| compound | symmetry | functional | result |
|---|---|---|---|
| Dy2Zr2O7 | Fd-3m | hybrid DFT (HSE06) | volume per atom 13.0 Å^3/atom |
| InSnTe | R-3m | DFT (r2SCAN) | D_calc 5.39 g/cm^3; ΔE vs. competing phases 14 meV/atom; cohesive energy 2.95 eV atom⁻¹ |